compound  symmetry  case  theory  remark  result  measured
zinc-blende AlSb  -  -  DFT (PBE)  -  a-axis length 6.222 Å; ρ<sub>calc</sub> 4.102 g/cm^3; ⟨d<sub>NN</sub>⟩ 2.694 Å; mean nearest-neighbour (NN) distance of aluminum for a coordination number of 4 2.694 Å  a = 6.136 Å (sphalerite, 298 K), density = 4.26 g/cm³ (cubic, 298 K)
Sn<sub>3</sub>SiC<sub>4</sub>  P-43m  neutral vacancy on the Si sublattice (V<sub>Si</sub>), 32-atom cell, μ<sub>i</sub> = μ<sub>i</sub>(pure element)  MACE-MPA-0 (machine-learned potential)  -  ΔE<sub>f</sub> 5.56 eV  -
Al<sub>2</sub>PSb  R3m  (11-20) surface, 4.1-Å-thick slab  HSE06@PBE  -  E<sub>vac</sub> − E<sub>VBM</sub> 5.92 eV  -
NbSiAs  P4/nmm  -  DFT (PBE)  doubtful: it includes the strain energy of another functional's geometry  formation energy per atom -0.58 eV/atom  -
2H-AlN  -  -  revTPSS  doubtful: it includes the strain energy of another functional's geometry  formation energy per atom -1.45 eV/atom  formation enthalpy = -318.2 kJ/mol (hexagonal)
Al<sub>3</sub>PAs<sub>2</sub>  I-4m2  (100) surface, 9.9-Å-thick slab  HSE06@PBE  -  E<sub>vac</sub> − E<sub>VBM</sub> 5.84 eV  -
FeVSi<sub>2</sub>  P2<sub>1</sub>  -  DFT (PBEsol)  -  formation energy per atom -0.53 eV/atom  -
NaBi  P4/mmm  -  WC  -  DOS within ~0.2 eV of E<sub>F</sub> 0.404 states/eV per atom  -
Pb<sub>5</sub>S<sub>2</sub>Se<sub>3</sub>  C2/m  neutral vacancy on the S sublattice (V<sub>S</sub>), 30-atom cell, μ<sub>i</sub> = μ<sub>i</sub>(pure element)  MACE-MPA-0 (machine-learned potential)  -  ΔE<sub>f</sub> 1.87 eV  -
MgCd<sub>2</sub>ZnS<sub>4</sub>  P3m1  neutral vacancy on the Zn sublattice (V<sub>Zn</sub>), biaxially strained by +0.5% in the (0001) plane, supercell of 32 atoms, pure-element chemical potentials  SevenNet-0 (machine-learned potential)  -  ΔE<sub>f</sub> 3.54 eV  -
BeZn<sub>2</sub>S<sub>3</sub>  P3m1  (11-20) surface, 3.7-Å-thick slab  LAK  doubtful: it includes the strain energy of another functional's geometry  E<sub>surf</sub> 0.38 J m⁻²  -
cubic CdSe  F-43m  (110) surface, 6.5-Å-thick slab  DFT (PBEsol)  -  E<sub>surf</sub> 0.37 J m⁻²  -
Ti<sub>5</sub>NbN<sub>6</sub>  C2/m  (100) surface, 13.5-Å-thick slab  DFT (PBEsol)  -  electron work function 3.35 eV  -
Cd<sub>2</sub>ZnSTe<sub>2</sub>  Cm  (010) surface, 4.4-Å-thick slab  DFT (PBE)  -  ⟨d<sub>NN</sub>⟩ 2.474 Å; z<sub>max</sub> − z<sub>min</sub> of the slab's atomic positions 3.038 Å; smallest interatomic separation 2.294 Å  -
rhombohedral Ca<sub>3</sub>SiO<sub>5</sub>  -  N on the O site (N<sub>O</sub>) (site 1 of 9), 1 out of 15  DFT (PBEsol)  -  total magnetization of the cell 1 μB; largest atomic spin magnetic moment 0.407 μB  -
TiNbRu4Al2  R-3m  Sn substituting for Al, 1 in 8  r2SCAN+D3(BJ)+SOC  doubtful: it includes the strain energy of another functional's geometry  substitutional energy 0.75 eV  -